Calculated properties

## TiMoCo2 (Cmmm, no. 65)
PET-OMat-S (machine-learned potential) results
mean atomic volume: 13.0 Å³/atom